We ran MS-B86bl on the (001) surface of MgTiZn (P4/nmm) (10.3 Å film) and found that its work function φ is 3.64 eV. We ran HSE06+D3(BJ) on a nanosheet of VSn2Se6 (C2/m, No. 12) (1 layer) and found that its maximum spin magnetic moment on a single atom is 1.439 μ_B. We ran r2SCAN on LaYSn2Sb2O12 (P31m) and found that its mass per unit volume is 5.990 g/cm^3, its mean distance to the closest neighbouring atom is 2.056 Å, its lattice parameter along the a axis is 5.322 Å, its c lattice constant is 10.18 Å, its avg. distance from La to its 3 NNs is 2.316 Å and its avg. distance from Y to its 3 NNs is 2.185 Å. When a Ga_Co center in hexagonal MnCoGe (1 in 12) is calculated with PET-OMat-S (machine-learned potential), the substitution energy is 1.30 eV. We ran vdW-DF3-opt2 on Hf2Mo2C3 (C2/m, No. 12) (remark: doubtful: it includes the strain energy of another functional's geometry) and found that its enthalpy of formation is -0.66 eV atom⁻¹. When a Cl_Se center (next to 3 Cu and 1 Ge) in orthorhombic Cu2GeSe3 (1 in 15) is calculated with SG4 (remark: doubtful: it includes the strain energy of another functional's geometry), the substitution energy is 0.26 eV. When SnPbSi6C4Ge4 (Amm2, No. 38) is calculated with MACE-MPA-0 (machine-learned potential) (remark: doubtful: it relaxed to a cell whose proportions differ from the given one's by over 8%), the enthalpy of formation is 0.27 eV atom⁻¹. We ran HISS on a neutral Va_Ta center in Ti3TaWC5 (R3m, No. 160) (40-atom cell) and found that its mean density of states in a window of roughly ±0.4 eV centred on E_F is 0.167 states/eV per atom. We ran PET-OMat-S (machine-learned potential) on B2NP (P-4m2, No. 115) (remark: without LO-TO splitting) and found that its ω_max(Γ) is 945 cm^-1. When a neutral Ni vacancy (8-fold site) in Ni6AuCu2Sn3 (I4/mmm) (24-atom cell, from the pure elements) is calculated with HSE06 (remark: doubtful: it includes the strain energy of another functional's geometry), the ΔE_f is 0.38 eV. We ran PBEsol on the (110) surface of La4YCu5 (P4/mmm) (10.0 Å film) and found that its mean density of states in a window of roughly ±0.2 eV centred on E_F is 1.023 states/eV per atom. We ran rVV10 on TiMo3S5Se3 (Cm) and found that its mean density of states in a window of roughly ±0.4 eV centred on E_F is 0.352 states/eV per atom.